Computed values

Task: estimate the r²SCAN+rVV10 result for ThO2(110) deposited on Ge2ON2(110).
Answer: ideal work of separation (W_sep) 1.77 J m-2, d_min (film–substrate) 1.75 Å and interface dipole -2.39 eV

Task: estimate the r²SCAN+rVV10 result for R-3m PtCoO2(01-12) on Fm-3m Ag(110).
Answer: ideal work of separation (W_sep) 1.66 J m-2, d_min (film–substrate) 2.50 Å and contact potential difference (CPD) 0.808 eV

Q: What does r²SCAN+rVV10 give for HfS3(001) deposited on HfSe2(0001)?
A: The ideal work of separation (W_sep) is 0.269 J m-2, the d_min (film–substrate) is 3.45 Å and the interface dipole is -0.0757 eV.

Task: estimate the r²SCAN+rVV10 result for TaS2(0001) deposited on body-centered cubic W(111).
Answer: ideal work of separation (W_sep) 2.51 J m-2, d_min (film–substrate) 2.29 Å and contact potential difference (CPD) 1.91 eV

Q: What does r²SCAN+rVV10 give for CaMg2Bi2(0001) deposited on Ca3WO6(001)?
A: The ideal work of separation (W_sep) is 1.36 J m-2, the d_min (film–substrate) is 1.93 Å and the interface dipole is 1.85 eV.

Q: What does r²SCAN+rVV10 give for Fm-3m Fe3Al(110) on Im-3m Fe(110)?
A: The ideal work of separation (W_sep) is 5.41 J m-2, the d_min (film–substrate) is 2.41 Å and the contact potential difference (CPD) is -0.167 eV.

Task: estimate the r²SCAN+rVV10 result for Pt(111) deposited on LaMg(111).
Answer: ideal work of separation (W_sep) 4.22 J m-2, d_min (film–substrate) 2.70 Å and contact potential difference (CPD) 3.34 eV

Q: What does r²SCAN+rVV10 give for SrO2(001) deposited on tetragonal BaTiO3(100)?
A: The ideal work of separation (W_sep) is 0.739 J m-2, the d_min (film–substrate) is 2.01 Å and the interface dipole is -0.720 eV.